Within DFT-HSE06, ordered Mg0.25Zn0.75Se (Cm) (Cm order with 46% unlike pairs) is found to have a calculated energy band gap of 2.61 eV.
Within HSE06+D3(BJ), CrS2 (Fmm2) is found to have a calculated energy band gap of 1.07 eV.
Mn4C (Pm-3m) (on the lattice of Mn4N) was studied in LDA+SOC, where its calculated energy band gap equals 0.00 eV.
Within DFT-HSE06, CdZn2S2Se (R3m) is found to have a calculated energy band gap of 1.81 eV.
CaMgPH (R-3m) was studied in DFT-HSE06, where its calculated energy band gap equals 2.06 eV.
Ti3Ni5Al4 (Pmm2) was studied in DFT-r2SCAN, where its calculated energy band gap equals 0.00 eV.
Within DFT (LDA), thortveitite-type Cu2As2O7 (+1.6% uniaxial strain along [001]) is found to have a calculated energy band gap of 0.00 eV.
Hf2Ti2IrCu (P4/mmm) (-3.6% biaxial strain in the (001) plane) was studied in DFT-HSE06, where its calculated energy band gap equals 0.00 eV.
Within RS-DDH, Mg2TeO5 (Cmcm) is found to have a calculated energy band gap of 5.33 eV.
CsTlAg2Br4 (I222) was studied in DFT (LDA), where its calculated energy band gap equals 2.13 eV.
Within WC, CsMnC3N3 (Fm-3m) (-0.75% uniaxial strain along [111]) is found to have a calculated energy band gap of 0.00 eV.
Within SOGGA, Ti2Nb3Ru5 (P4/mmm) is found to have a calculated energy band gap of 0.00 eV.